Calculated properties

We ran v2-sregTM on the Ti2MoNi(1 1 0) surface (space group P4/mmm, no. 123) (4.4 Å slab) and found that its electron work function is 4.40 eV.
When the Mg2ScSn3(1 0 0) surface (space group Cmmm, no. 65) (9.0 Å slab) is calculated with PBEsol, the electron work function is 3.90 eV.
We ran PBEsol on the LiNbFeSn(1 1 0) surface (space group F-43m, no. 216) (4.3 Å slab) and found that its electron work function is 3.62 eV.
We ran HSEsol on the Ti4Ga5Sn(1 1 0) surface (space group P4/m, no. 83) (9.0 Å slab) and found that its electron work function is 3.71 eV.